hexagonal Zr4B2SnGe in P-6m2 was studied in HSE06 hybrid DFT, where its volume equals 18.4 Å³/atom.

monoclinic Au3CuAg2 intermetallic in C2/m was studied in HSE06 hybrid DFT, where its volume equals 16.7 Å³/atom.

Within r²SCAN+rVV10, tetragonal PtNiCu6 intermetallic in P4/mmm is found to have a volume of 11.7 Å³/atom.

Within HSE06 hybrid DFT, orthorhombic lanthanum yttrium gallium germanide LaYGaGe in Amm2 is found to have a volume of 25.5 Å³/atom.